{"formula": "dissociation of adsorbed NH₂ into NH* and H* on the Ru/Si-terminated (110) surface of CsCl-type RuSi at an extra Si precoverage of 14.4 nm⁻²", "case": "cell cross-section 0.97 nm^2", "xc": "harmonic transition-state theory on optB88-vdW//rev-vdW-DF2", "remark": "the same calculation in rev-vdW-DF2 missed its lab check on clean surfaces' barriers; the surface itself rearranges", "200 °C forward rate constant, log10(k/s⁻¹)": 6.1, "300 °C forward rate constant, log10(k/s⁻¹)": 7.0, "400 °C forward rate constant, log10(k/s⁻¹)": 7.7, "log10 of the reverse rate constant in s⁻¹ at 300 °C, per site at unit coverages": 4.1}
{"formula": "reaction Rh(EtCp)(cod)* + O* → Rh(EtCp)* + cyclo[CH(O)CH2CH2CHCHCH2CH2CH]* on Rh(211) precovered with 7.9 O per nm²", "case": "1.78 nm² cell, cod: 1,5-cyclooctadiene", "xc": "harmonic transition-state theory on r²SCAN+rVV10//rev-vdW-DF2", "remark": "the same calculation in rev-vdW-DF2 missed its lab check on clean surfaces' barriers; the layer rearranges into a higher form than its reference, and a lower one may exist; the barrier may be too high, as the path starts above the reactants' lowest state; only an estimate, as no saddle converged; the slab's lower magnetic state isn't used; may be too fast, as any rise to the separated fragments isn't counted", "log10 of the forward rate coefficient in s⁻¹ per surface site at 200 °C, for unit coverages of the reactants": -12.6, "log10 of the forward rate coefficient in s⁻¹ per surface site at 300 °C, for unit coverages of the reactants": -7.9, "log10 of the forward rate coefficient in s⁻¹ per surface site at 400 °C, for unit coverages of the reactants": -4.6}
{"formula": "the reaction CH3CHOH* → CH2CHOH* + H* on Pt(111)", "xc": "harmonic transition-state theory on optB88-vdW//rev-vdW-DF2", "remark": "the same calculation in rev-vdW-DF2 missed its lab check on barriers", "200 °C forward rate constant, log10(k/s⁻¹)": 4.6, "300 °C forward rate constant, log10(k/s⁻¹)": 6.0, "400 °C forward rate constant, log10(k/s⁻¹)": 7.0, "log10 of the reverse rate constant in s⁻¹ at 300 °C, per site at unit coverages": 5.0}
{"formula": "reaction Ni(CH3CH(CH2)CH3)Cl* → Ni(CH3C(CH2)CH3)Cl* + H* on Al-terminated NiAl(100)", "xc": "harmonic transition-state theory on rev-vdW-DF2", "remark": "this method missed its lab check on barriers; the barrier may be too low, as DFT didn't follow the whole path", "200 °C forward rate constant, log10(k/s⁻¹)": 10.1, "300 °C forward rate constant, log10(k/s⁻¹)": 10.6, "400 °C forward rate constant, log10(k/s⁻¹)": 11.0}
{"formula": "BH₃* + F* → BH₂* + HF* over Mo(321) at an F precoverage of 10.8 per nm²", "case": "cell cross-section 1.11 nm^2", "xc": "harmonic transition-state theory on rev-vdW-DF2", "remark": "this method missed its lab check on clean surfaces' barriers; the layer rearranges into a higher form than its reference, and a lower one may exist", "log10 of the forward rate coefficient in s⁻¹ per surface site at 200 °C, for unit coverages of the reactants": 1.8, "log10 of the forward rate coefficient in s⁻¹ per surface site at 300 °C, for unit coverages of the reactants": 3.9, "log10 of the forward rate coefficient in s⁻¹ per surface site at 400 °C, for unit coverages of the reactants": 5.4}
{"formula": "the reaction AlH(dmap)* → AlH* + dmap* on Ni(111)", "case": "dmap: 1-dimethylamino-2-propoxide", "xc": "harmonic transition-state theory on RPBE//rev-vdW-DF2", "remark": "DFT didn't follow the whole path", "200 °C forward rate constant, log10(k/s⁻¹)": 10.4, "300 °C forward rate constant, log10(k/s⁻¹)": 10.9, "400 °C forward rate constant, log10(k/s⁻¹)": 11.2, "log10 of the reverse rate constant in s⁻¹ at 300 °C, per site at unit coverages": 10.3}
{"formula": "the reaction CHCCHCHCCH2C* + O* → CCH2CCHCHCC* + OH* on Ir(100)", "xc": "harmonic transition-state theory on optB88-vdW//rev-vdW-DF2", "remark": "the same calculation in rev-vdW-DF2 missed its lab check on barriers", "log10 of the forward rate coefficient in s⁻¹ per surface site at 200 °C, for unit coverages of the reactants": -1.0, "log10 of the forward rate coefficient in s⁻¹ per surface site at 300 °C, for unit coverages of the reactants": 1.5, "log10 of the forward rate coefficient in s⁻¹ per surface site at 400 °C, for unit coverages of the reactants": 3.3, "log10 of the reverse rate constant in s⁻¹ at 300 °C, per site at unit coverages": 4.1}
{"formula": "splitting of surface-bound TaF₅ into adsorbed TaF₄ and one fluorine adatom on the aluminum-terminated (110) face of Al₃Ta precovered with 17.9 tantalum atoms per square nanometer", "case": "cell cross-section 1.4 nm^2", "xc": "harmonic transition-state theory on r²SCAN+rVV10//rev-vdW-DF2", "remark": "the same calculation in rev-vdW-DF2 missed its lab check on clean surfaces' barriers; an adsorbed state may be short-lived; it may split as it lands; may be too fast, as any rise to the separated fragments isn't counted", "200 °C forward rate constant, log10(k/s⁻¹)": 10.2, "300 °C forward rate constant, log10(k/s⁻¹)": 10.6, "400 °C forward rate constant, log10(k/s⁻¹)": 10.9}
{"formula": "reaction NH3* + F* → NH2* + HF* on Ru(0001) precovered with 13.8 O per nm²", "case": "cell cross-section 1.02 nm^2", "xc": "harmonic transition-state theory on optB88-vdW//rev-vdW-DF2", "remark": "the same calculation in rev-vdW-DF2 missed its lab check on clean surfaces' barriers; the layer rearranges into a higher form than its reference, and a lower one may exist", "log10 of the forward rate coefficient in s⁻¹ per surface site at 200 °C, for unit coverages of the reactants": 8.6, "log10 of the forward rate coefficient in s⁻¹ per surface site at 300 °C, for unit coverages of the reactants": 9.2, "log10 of the forward rate coefficient in s⁻¹ per surface site at 400 °C, for unit coverages of the reactants": 9.7, "log10 of the reverse rate constant in s⁻¹ at 300 °C, per site at unit coverages": 6.2}
{"formula": "SiH₃CH₃* → SiH₂CH₃* + H* on Mo₃Si(110), Si-terminated, 3.7 N(CH₃)₂ nm⁻² precoverage", "case": "cell cross-section 1.35 nm^2", "xc": "harmonic transition-state theory on r²SCAN+rVV10//rev-vdW-DF2", "remark": "the same calculation in rev-vdW-DF2 missed its lab check on clean surfaces' barriers; the layer rearranges into a higher form than its reference, and a lower one may exist; the search may have missed a lower arrangement of the layer", "200 °C forward rate constant, log10(k/s⁻¹)": 8.4, "300 °C forward rate constant, log10(k/s⁻¹)": 9.3, "400 °C forward rate constant, log10(k/s⁻¹)": 9.9, "log10 of the reverse rate constant in s⁻¹ at 300 °C, per site at unit coverages": 8.5, "log10 of the reactive sticking coefficient at 300 °C, neglecting site blocking by the layer": 0.0}
{"formula": "Al–Cl bond cleavage (Al(Me-amd)Cl* → Al(Me-amd)* + Cl*) on the Al/Ru termination of RuAl(110)", "case": "Me-amd: N,N'-dimethylacetamidinate", "xc": "harmonic transition-state theory on r²SCAN+rVV10//rev-vdW-DF2", "remark": "the same calculation in rev-vdW-DF2 missed its lab check on barriers; the slab's lower magnetic state isn't used", "200 °C forward rate constant, log10(k/s⁻¹)": 11.6, "300 °C forward rate constant, log10(k/s⁻¹)": 11.9, "400 °C forward rate constant, log10(k/s⁻¹)": 12.2, "log10 of the reverse rate constant in s⁻¹ at 300 °C, per site at unit coverages": 12.2}
{"formula": "reaction NbCp2* → Nb(cyclo[CCHCHCHCH])(Cp)* + H* on Si-terminated NbSi2(10-12)", "xc": "harmonic transition-state theory on rev-vdW-DF2", "remark": "this method missed its lab check on barriers; an adsorbate's ring lies on the surface, and has nearly left its metal", "200 °C forward rate constant, log10(k/s⁻¹)": 11.6, "300 °C forward rate constant, log10(k/s⁻¹)": 11.9, "400 °C forward rate constant, log10(k/s⁻¹)": 12.2}
{"formula": "the reaction Mo(NH3)(PF3)2* → Mo(NH3)(PF3)* + PF3* on Mo/N-terminated β-Mo2N(001)", "xc": "harmonic transition-state theory on rev-vdW-DF2", "remark": "this method missed its lab check on barriers; the path may rise further; only an estimate, as no saddle converged; further bonds break past the saddle", "200 °C forward rate constant, log10(k/s⁻¹)": 8.6, "300 °C forward rate constant, log10(k/s⁻¹)": 9.7, "400 °C forward rate constant, log10(k/s⁻¹)": 10.4, "log10 of the reverse rate constant in s⁻¹ at 300 °C, per site at unit coverages": 13.1}
{"formula": "reaction Si3H8* → SiH3SiH2* + SiH3* on Si-terminated CoSi2(111) precovered with 1.3 iPr-amd per nm²", "case": "1.49 nm² cell, iPr-amd: N,N'-diisopropylacetamidinate", "xc": "harmonic transition-state theory on RPBE//rev-vdW-DF2", "remark": "a lower path, on which other bonds change too, may exist; only an estimate, as no saddle converged; the reactant is unbound in this method, so this means little", "200 °C forward rate constant, log10(k/s⁻¹)": -5.4, "300 °C forward rate constant, log10(k/s⁻¹)": -2.5, "400 °C forward rate constant, log10(k/s⁻¹)": -0.4}
{"formula": "elementary step SiI₂OH* → SiIOH* + I* on Si-terminated MoSi₂(101̄1) (hexagonal phase)", "xc": "harmonic transition-state theory on rev-vdW-DF2", "remark": "this method missed its lab check on barriers; the barrier may be too low, as DFT didn't follow the whole path", "200 °C forward rate constant, log10(k/s⁻¹)": 11.5, "300 °C forward rate constant, log10(k/s⁻¹)": 11.7, "400 °C forward rate constant, log10(k/s⁻¹)": 11.9}
{"formula": "dissociation of adsorbed CH₃N(CH₃)CH₂CH₂NCH₃ into CH₃N(CH₃)CH₂CH₂NCH₂* and H* on Al-terminated Ni₂Al₃(101̄1)", "xc": "harmonic transition-state theory on rev-vdW-DF2", "remark": "this method missed its lab check on barriers; the barrier may be too low, as DFT didn't follow the whole path", "200 °C forward rate constant, log10(k/s⁻¹)": 2.8, "300 °C forward rate constant, log10(k/s⁻¹)": 4.6, "400 °C forward rate constant, log10(k/s⁻¹)": 5.8, "log10 of the reverse rate constant in s⁻¹ at 300 °C, per site at unit coverages": 2.1}
{"formula": "the reaction AlF2I* → AlFI* + F* on Al-terminated D023-ZrAl3(110)", "xc": "harmonic transition-state theory on rev-vdW-DF2", "remark": "this method missed its lab check on barriers", "200 °C forward rate constant, log10(k/s⁻¹)": 7.8, "300 °C forward rate constant, log10(k/s⁻¹)": 8.7, "400 °C forward rate constant, log10(k/s⁻¹)": 9.4, "log10 of the reverse rate constant in s⁻¹ at 300 °C, per site at unit coverages": 10.5, "log10 of the reactive sticking coefficient at 300 °C": 0.0}
{"formula": "TiO(CH₃CH(CH₃)O)2(ads) → TiO(CH₃CH(CH₃)O)(ads) + CH₃CH(CH₃)O(ads) on TiN(100) with N/Ti termination", "xc": "harmonic transition-state theory on r²SCAN+rVV10//rev-vdW-DF2", "remark": "the same calculation in rev-vdW-DF2 missed its lab check on barriers", "200 °C forward rate constant, log10(k/s⁻¹)": -8.4, "300 °C forward rate constant, log10(k/s⁻¹)": -4.7, "400 °C forward rate constant, log10(k/s⁻¹)": -2.2, "log10 of the reverse rate constant in s⁻¹ at 300 °C, per site at unit coverages": 5.3}
{"formula": "SiH₃Cl(ad) → SiH₃(ad) + Cl(ad) on NiSi(111) (Ni/Si-terminated) with dmap precoverage 1.9 nm⁻²", "case": "1.54 nm² cell, dmap: 1-dimethylamino-2-propoxide", "xc": "harmonic transition-state theory on optB88-vdW//rev-vdW-DF2", "remark": "the same calculation in rev-vdW-DF2 missed its lab check on clean surfaces' barriers; the layer has a lower arrangement that the search missed; the barrier may be too low, as DFT didn't follow the whole path", "200 °C forward rate constant, log10(k/s⁻¹)": 11.0, "300 °C forward rate constant, log10(k/s⁻¹)": 11.2, "400 °C forward rate constant, log10(k/s⁻¹)": 11.4, "log10 of the reverse rate constant in s⁻¹ at 300 °C, per site at unit coverages": 1.8, "log10 of the reactive sticking coefficient at 300 °C, neglecting site blocking by the layer": -0.1}
{"formula": "HfSi(210) surface step from Si₃H₈* + Cl* to SiH₃SiH₂SiH₂* + HCl* (reaction on the Si-terminated slab, bulk cell b < c < a)", "xc": "harmonic transition-state theory on optB88-vdW//rev-vdW-DF2", "remark": "the same calculation in rev-vdW-DF2 missed its lab check on barriers; an adsorbate has partly split; a reactant or product has no intact minimum", "log10 of the forward rate coefficient in s⁻¹ per surface site at 200 °C, for unit coverages of the reactants": -7.0, "log10 of the forward rate coefficient in s⁻¹ per surface site at 300 °C, for unit coverages of the reactants": -3.3, "log10 of the forward rate coefficient in s⁻¹ per surface site at 400 °C, for unit coverages of the reactants": -0.7}
{"formula": "reaction Cu(CH3N(CH3)CH2C(CH3)O)(dmap)* → Cu(dmap)* + CH3N(CH3)CH2C(CH3)O* on Al/Cu-terminated θ-CuAl2(101)", "case": "dmap: 1-dimethylamino-2-propoxide", "xc": "harmonic transition-state theory on RPBE//rev-vdW-DF2", "remark": "a bond is so stretched that an adsorbate may be little more than its pieces", "200 °C forward rate constant, log10(k/s⁻¹)": 11.2, "300 °C forward rate constant, log10(k/s⁻¹)": 11.5, "400 °C forward rate constant, log10(k/s⁻¹)": 11.7}
{"formula": "reaction TiCpCl3* + SiCl3* → TiCpCl2* + SiCl4* on Si/Ti-terminated C54-TiSi2(131) (axes a < b < c)", "xc": "harmonic transition-state theory on rev-vdW-DF2", "remark": "this method missed its lab check on barriers; only an estimate, as no saddle converged", "log10 of the forward rate coefficient in s⁻¹ per surface site at 200 °C, for unit coverages of the reactants": 1.5, "log10 of the forward rate coefficient in s⁻¹ per surface site at 300 °C, for unit coverages of the reactants": 3.6, "log10 of the forward rate coefficient in s⁻¹ per surface site at 400 °C, for unit coverages of the reactants": 5.0, "log10 of the reverse rate constant in s⁻¹ at 300 °C, per site at unit coverages": 13.1}
{"formula": "elementary step CH₂CO* + * → CHCO* + H* on Cu(111)", "xc": "harmonic transition-state theory on optB88-vdW//rev-vdW-DF2", "remark": "the same calculation in rev-vdW-DF2 missed its lab check on barriers", "200 °C forward rate constant, log10(k/s⁻¹)": 3.3, "300 °C forward rate constant, log10(k/s⁻¹)": 4.9, "400 °C forward rate constant, log10(k/s⁻¹)": 6.1, "log10 of the reverse rate constant in s⁻¹ at 300 °C, per site at unit coverages": 4.5, "log10 of the reactive sticking coefficient at 300 °C": -7.4}
{"formula": "reaction AlCl* → Al* + Cl* on Al/Rh-terminated RhAl(110) precovered with 4.9 AlCl per nm²", "case": "cell cross-section 1.01 nm^2", "xc": "harmonic transition-state theory on r²SCAN+rVV10//rev-vdW-DF2", "remark": "the same calculation in rev-vdW-DF2 missed its lab check on clean surfaces' barriers; the barrier may be too high, as the path starts above the reactants' lowest state", "200 °C forward rate constant, log10(k/s⁻¹)": -7.6, "300 °C forward rate constant, log10(k/s⁻¹)": -4.1, "400 °C forward rate constant, log10(k/s⁻¹)": -1.7}
{"formula": "Si₂Cl₆* → SiCl₂SiCl₃* + Cl* on NiSi₂(111), Si-terminated, 5.2 CO nm⁻² precoverage", "case": "cell cross-section 1.15 nm^2", "xc": "harmonic transition-state theory on optB88-vdW//rev-vdW-DF2", "remark": "the same calculation in rev-vdW-DF2 missed its lab check on clean surfaces' barriers; the surface itself rearranges; may be too fast, as any rise to the separated fragments isn't counted", "200 °C forward rate constant, log10(k/s⁻¹)": 2.6, "300 °C forward rate constant, log10(k/s⁻¹)": 4.2, "400 °C forward rate constant, log10(k/s⁻¹)": 5.3, "log10 of the reactive sticking coefficient at 300 °C, neglecting site blocking by the layer": -5.8}
{"formula": "reaction Al(CH3CH(CH2)CH3)3* → Al(CH3CH(CH2)CH3)2* + CH3CH(CH2)CH3* on Al/Sc-terminated Al3Sc(111) precovered with 2.5 (Cp) per nm²", "case": "cell cross-section 2.03 nm^2", "xc": "harmonic transition-state theory on RPBE//rev-vdW-DF2", "remark": "the surface itself rearranges; may be too fast, as any rise to the separated fragments isn't counted; the reactant is unbound in this method, so this means little", "200 °C forward rate constant, log10(k/s⁻¹)": -5.3, "300 °C forward rate constant, log10(k/s⁻¹)": -2.4, "400 °C forward rate constant, log10(k/s⁻¹)": -0.5}
{"formula": "surface reaction Co(CO)₂(NO)_ads → Co(CO)₂_ads + NO_ads over Co(0001)", "xc": "harmonic transition-state theory on r²SCAN+rVV10//rev-vdW-DF2", "remark": "the same calculation in rev-vdW-DF2 missed its lab check on barriers; a ligand is bound by another atom than usual", "200 °C forward rate constant, log10(k/s⁻¹)": 11.7, "300 °C forward rate constant, log10(k/s⁻¹)": 12.1, "400 °C forward rate constant, log10(k/s⁻¹)": 12.3}
{"formula": "surface reaction HfNI₃_ads → HfI₃_ads + N_ads on HfN(100) terminated by both Hf and N atoms", "xc": "harmonic transition-state theory on rev-vdW-DF2", "remark": "this method missed its lab check on barriers; further bonds break past the saddle", "200 °C forward rate constant, log10(k/s⁻¹)": -22.8, "300 °C forward rate constant, log10(k/s⁻¹)": -16.6, "400 °C forward rate constant, log10(k/s⁻¹)": -12.2, "log10 of the reverse rate constant in s⁻¹ at 300 °C, per site at unit coverages": 8.2}
{"formula": "elementary step SiHCl₃* → SiCl₃* + H* on CoSi(100) (Co/Si termination) precovered with 1.9 ethylcyclopentadienyl (EtCp) per nm²", "case": "cell cross-section 1.56 nm^2", "xc": "harmonic transition-state theory on rev-vdW-DF2", "remark": "this method missed its lab check on clean surfaces' barriers; it may split as it lands; may be too fast, as any rise to the separated fragments isn't counted", "200 °C forward rate constant, log10(k/s⁻¹)": 8.7, "300 °C forward rate constant, log10(k/s⁻¹)": 9.4, "400 °C forward rate constant, log10(k/s⁻¹)": 9.9}
{"formula": "reaction HF* + O* → OH* + F* on Al/Cu-terminated η2-CuAl(001) (axes b < c < a)", "xc": "harmonic transition-state theory on RPBE//rev-vdW-DF2", "log10 of the forward rate coefficient in s⁻¹ per surface site at 200 °C, for unit coverages of the reactants": 11.7, "log10 of the forward rate coefficient in s⁻¹ per surface site at 300 °C, for unit coverages of the reactants": 12.0, "log10 of the forward rate coefficient in s⁻¹ per surface site at 400 °C, for unit coverages of the reactants": 12.1, "log10 of the reverse rate constant in s⁻¹ at 300 °C, per site at unit coverages": -2.4}